First-principles data

crystal  space group  functional  R at λ = 450 nm [%]  R at λ = 550 nm [%]  R at λ = 633 nm [%]  R at λ = 650 nm [%]
Ni₄Al₃Si  R3  r2SCAN meta-GGA  52  51  44  44